DFT results

Formula & System & Theory & Bond length from Ti to the ligand's alcohol O [Å] & Bond distance between the titanium centre and the carboxyl O donor atom [Å] & Bond length from Ti to the ligand's alcohol OH [Å] & Bond distance between the titanium centre and the ligand's amine N atom [Å] & Shortest titanium–hydroxide bond length [Å] & Maximum Ti–OH bond distance [Å] \\
\hline
water-solvated [Ti(C6H11NO4)(OH)2] complex & distorted octahedral, singlet, ligand bound by 1 alcohol O, 1 alcohol OH, 1 amine N and 1 carboxyl O, protonated at coordinated alcohol O; ligand, in any protonation state: bicinate & B3LYP-D4/C-PCM with no outer waters & 1.838 & 2.009 & 2.267 & 2.309 & 1.846 & 1.853 \\